We ran r2SCAN on Rb2Zr(IO3)6 in R-3, No. 148 (300 K) and found that its phonon frequency below which 50% of the heat is carried is 33 cm⁻¹ and its phonon frequency below which 90% of the heat is carried is 207 cm⁻¹.

When Mg2ZnO3 in Cmc21, No. 36 (600 K) is calculated with r2SCAN, the phonon frequency below which 50% of the heat is carried is 84 cm⁻¹ and the phonon frequency below which 90% of the heat is carried is 245 cm⁻¹.

When Ba3LaInSe6 in R-3c, No. 167 (600 K) is calculated with r2SCAN+rVV10, the phonon frequency below which 50% of the heat is carried is 35 cm⁻¹ and the phonon frequency below which 90% of the heat is carried is 107 cm⁻¹.

When CdBeSe2 in Pmc21, No. 26 (600 K) is calculated with r2SCAN, the phonon frequency below which 50% of the heat is carried is 35 cm⁻¹ and the phonon frequency below which 90% of the heat is carried is 117 cm⁻¹.

We ran r2SCAN on Ag3F8 in P21/c (at 300 K) and found that its phonon frequency below which 50% of the heat is carried is 42 cm⁻¹ and its phonon frequency below which 90% of the heat is carried is 164 cm⁻¹.

We ran r2SCAN+U on Ba4Mn3O10 in Cmce, No. 64 (600 K) and found that its phonon frequency below which 50% of the heat is carried is 55 cm⁻¹ and its phonon frequency below which 90% of the heat is carried is 332 cm⁻¹.

We ran r2SCAN+rVV10 on In2Se3 in R-3c (at 300 K) and found that its phonon frequency below which 50% of the heat is carried is 36 cm⁻¹ and its phonon frequency below which 90% of the heat is carried is 106 cm⁻¹.

We ran r2SCAN+U on WMo2O6 in P42/mnm (at 600 K) and found that its phonon frequency below which 50% of the heat is carried is 71 cm⁻¹ and its phonon frequency below which 90% of the heat is carried is 199 cm⁻¹.

We ran r2SCAN on LaYO2(O2) in Cm (at 600 K) and found that its phonon frequency below which 50% of the heat is carried is 73 cm⁻¹ and its phonon frequency below which 90% of the heat is carried is 175 cm⁻¹.

When LaYS3 in Pnma (at 600 K) is calculated with r2SCAN+rVV10, the phonon frequency below which 50% of the heat is carried is 47 cm⁻¹ and the phonon frequency below which 90% of the heat is carried is 180 cm⁻¹.

When CsEr2Ag3Te5 in Cmcm, No. 63 (300 K) is calculated with r2SCAN+rVV10, the phonon frequency below which 50% of the heat is carried is 21 cm⁻¹ and the phonon frequency below which 90% of the heat is carried is 57 cm⁻¹.

When NiMnCr2O6 in R3, No. 146 (300 K) is calculated with r2SCAN+U, the phonon frequency below which 50% of the heat is carried is 92 cm⁻¹ and the phonon frequency below which 90% of the heat is carried is 195 cm⁻¹.

We ran r2SCAN on Ho2CuB4O10 in P21/c (at 600 K) and found that its phonon frequency below which 50% of the heat is carried is 65 cm⁻¹ and its phonon frequency below which 90% of the heat is carried is 630 cm⁻¹.

We ran r2SCAN+rVV10 on tristrontium dibismuthide in R-3, No. 148 (300 K) and found that its phonon frequency below which 50% of the heat is carried is 25 cm⁻¹ and its phonon frequency below which 90% of the heat is carried is 68 cm⁻¹.

We ran r2SCAN+U on Mg2TaMoO6 in R3 (at 600 K) and found that its phonon frequency below which 50% of the heat is carried is 68 cm⁻¹ and its phonon frequency below which 90% of the heat is carried is 136 cm⁻¹.

When Zr3O3N2 in Cmc21, No. 36 (600 K) is calculated with r2SCAN, the phonon frequency below which 50% of the heat is carried is 72 cm⁻¹ and the phonon frequency below which 90% of the heat is carried is 244 cm⁻¹.

When La2AlCrO6 in C2/m, No. 12 (600 K) is calculated with r2SCAN+U, the phonon frequency below which 50% of the heat is carried is 93 cm⁻¹ and the phonon frequency below which 90% of the heat is carried is 413 cm⁻¹.

We ran r2SCAN on Ru2SbAs3 in Pm (at 600 K) and found that its phonon frequency below which 50% of the heat is carried is 95 cm⁻¹ and its phonon frequency below which 90% of the heat is carried is 188 cm⁻¹.

We ran r2SCAN on β-osmium tetraphosphide (600 K) and found that its phonon frequency below which 50% of the heat is carried is 74 cm⁻¹ and its phonon frequency below which 90% of the heat is carried is 137 cm⁻¹.

We ran r2SCAN on rubidium periodate in I41/a, No. 88 (300 K) and found that its phonon frequency below which 50% of the heat is carried is 35 cm⁻¹ and its phonon frequency below which 90% of the heat is carried is 88 cm⁻¹.

We ran r2SCAN on CaBi2O4 in C2/m, No. 12 (300 K) and found that its phonon frequency below which 50% of the heat is carried is 49 cm⁻¹ and its phonon frequency below which 90% of the heat is carried is 231 cm⁻¹.

We ran r2SCAN on ilmenite cadmium metastannate in R-3, No. 148 (300 K) and found that its phonon frequency below which 50% of the heat is carried is 52 cm⁻¹ and its phonon frequency below which 90% of the heat is carried is 128 cm⁻¹.

When Ca2MnRhO6 in P21/m (at 600 K) is calculated with r2SCAN+U, the phonon frequency below which 50% of the heat is carried is 86 cm⁻¹ and the phonon frequency below which 90% of the heat is carried is 227 cm⁻¹.

We ran r2SCAN on SrRuSbO6 in P312, No. 149 (300 K) and found that its phonon frequency below which 50% of the heat is carried is 72 cm⁻¹ and its phonon frequency below which 90% of the heat is carried is 184 cm⁻¹.

We ran r2SCAN on Ca2NbWN5 in Cmc21, No. 36 (600 K) and found that its phonon frequency below which 50% of the heat is carried is 75 cm⁻¹ and its phonon frequency below which 90% of the heat is carried is 240 cm⁻¹.

We ran r2SCAN on LiLuW2O8 in P2/c (at 300 K) and found that its phonon frequency below which 50% of the heat is carried is 55 cm⁻¹ and its phonon frequency below which 90% of the heat is carried is 295 cm⁻¹.

We ran r2SCAN on vysotskite (palladium sulfide) (300 K) and found that its phonon frequency below which 50% of the heat is carried is 56 cm⁻¹ and its phonon frequency below which 90% of the heat is carried is 108 cm⁻¹.

When BaBiF7 in Pa-3, No. 205 (300 K) is calculated with r2SCAN, the phonon frequency below which 50% of the heat is carried is 31 cm⁻¹ and the phonon frequency below which 90% of the heat is carried is 129 cm⁻¹.

We ran r2SCAN on BaAl4O7 in Pmn21 (at 600 K) and found that its phonon frequency below which 50% of the heat is carried is 270 cm⁻¹ and its phonon frequency below which 90% of the heat is carried is 588 cm⁻¹.

When BaMg3GeN4 in Cm, No. 8 (300 K) is calculated with r2SCAN, the phonon frequency below which 50% of the heat is carried is 64 cm⁻¹ and the phonon frequency below which 90% of the heat is carried is 299 cm⁻¹.

When Li5TaO5 in C2/m, No. 12 (300 K) is calculated with r2SCAN, the phonon frequency below which 50% of the heat is carried is 76 cm⁻¹ and the phonon frequency below which 90% of the heat is carried is 269 cm⁻¹.

We ran r2SCAN+rVV10 on Rb6AlSb3 in P21/m (at 300 K) and found that its phonon frequency below which 50% of the heat is carried is 22 cm⁻¹ and its phonon frequency below which 90% of the heat is carried is 78 cm⁻¹.